{"compound": "Al₃Cu₂NiHfSc₂", "space_group": "No. 38", "system": "(010) slab, 17.9 Å slab", "method": "r²SCAN+rVV10", "surface energy [J/m²]": 2.1}
{"compound": "In₅ZnMg₄", "space_group": "No. 123", "system": "(101) slab, 9.4 Å slab", "method": "GGA-PBEsol", "surface energy [J/m²]": 0.7}
{"compound": "Ti₄MgN₅", "space_group": "No. 71", "system": "(001) slab, 14.9 Å slab", "method": "HSE", "remark": "doubtful: it includes the strain energy of another functional's geometry", "surface energy [J/m²]": 3.1}
{"compound": "Zr₄N₅", "space_group": "No. 12", "system": "(001) slab, 20.4 Å slab", "method": "rMS-RPBEl", "remark": "doubtful: it includes the strain energy of another functional's geometry", "surface energy [J/m²]": 1.2}